otherwise H-covered Si(111), reaction SiH3Cl(g) → SiH2Cl* + H* (dissociative adsorption) at two neighbouring top atoms (bare Si and bare Si), 1.15 nm² cell
functional: transition-state theory on HSE06-D3(BJ)//r2SCAN+rVV10
remark: r2SCAN+rVV10 missed its lab check on barriers
log10 r (r in s⁻¹ per free site), from the gas phase at 1 Torr and 400 °C: 4.6
log10 r (r in s⁻¹ per free site), from the gas phase at 1 Torr and 600 °C: 4.2
log10 r (r in s⁻¹ per free site), from the gas phase at 1 Torr and 800 °C: 4.0
log10 r (r in s⁻¹ per free site), from the gas phase at 1 Torr and 1000 °C: 3.9
log10 of the surface reaction rate constant in s⁻¹, starting from the adsorbed state, at 400 °C: 11.4
log10 of the surface reaction rate constant in s⁻¹, starting from the adsorbed state, at 600 °C: 11.5

α-cristobalite SiO2(101) slab terminated by 4.9 single Si–OH groups per nm² of surface, etch step (*O)SiF3 + CF4(g) → *OCF3 + SiF4(g) (CF4 breaking the last Si-O back bond; once the site has reacted with 2 HF), periodic slab with a lateral area of 1.63 nm²
functional: transition-state theory on HSE06-D3(BJ)//r2SCAN+rVV10 with a ωB97M-V cluster correction
remark: r2SCAN+rVV10 missed its lab check on barriers
log₁₀ of the barrier-crossing rate (s⁻¹ per free site) from the gas phase at 25 °C and 1 Torr: -50.4
log₁₀ of the barrier-crossing rate (s⁻¹ per free site) from the gas phase at 250 °C and 1 Torr: -28.7
log₁₀ of the barrier-crossing rate (s⁻¹ per free site) from the gas phase at 600 °C and 1 Torr: -17.0
log10 k (k in s⁻¹, reaction from the adsorbed state, 25 °C): -42.5
log10 k (k in s⁻¹, reaction from the adsorbed state, 250 °C): -20.0